DFT results

Crystal, Space group, Method, Result
SrRhPtGe2, P4/nmm, r2SCAN meta-GGA, electron occupation of the 4d subshell per rhodium atom 8.4; DOS-weighted average of E − EF over occupied Rh 4d states -2.78 eV; electron occupation of the 5d subshell per platinum atom 9.1; DOS-weighted average of E − EF over occupied Pt 5d states -3.87 eV; electron occupation of the 4s subshell per germanium atom 1.5; DOS-weighted average of E − EF over occupied Ge 4s states -9.01 eV
Sr3Ca12Zn, P4/mmm, r2SCAN meta-GGA, shortest Ca–Ca bond length 3.48 Å; NN Ca–Zn separation 3.48 Å; NN Sr–Ca separation 4.01 Å
LaCeH2Br4, P-6m2, r2SCAN+rVV10 shifted to the HSE06 gap, "lowest photon energy with direct absorption coefficient α_dir ≥ 1 μm⁻¹ 4.20 eV; computed onset–gap separation (E_onset − E_gap) 0.03 eV; lowest photon energy with direct absorption coefficient α_dir ≥ 10 μm⁻¹ 6.73 eV; direct absorption coefficient at 589 nm 0.00 per μm; ideal solar cell efficiency η (thickness L = 0.5 μm, direct absorption) 0.0 %"
Y2Pt2Au, P4/mbm, r2SCAN meta-GGA, electron occupation of the 4d subshell per yttrium atom 2.0; DOS-weighted average of E − EF over occupied Y 4d states -3.23 eV; electron occupation of the 5d subshell per platinum atom 9.1; DOS-weighted average of E − EF over occupied Pt 5d states -3.48 eV; electron occupation of the 5d subshell per gold atom 9.7; DOS-weighted average of E − EF over occupied Au 5d states -4.47 eV